Calculated properties

YCo2AsN (space group Cmcm) / r2SCAN / mean Bader charge (Y): 1.88 e / mean Bader charge (Co): 0.23 e / mean Bader charge (As): -0.72 e / mean Bader charge (N): -1.61 e